compound	space group	case	theory	refractive index at 589 nm with excitons
tetragonal Al2TeSe4	I4/m, #87	-3% uniaxial strain along [110], other dimensions held	G0W0+BSE	3.144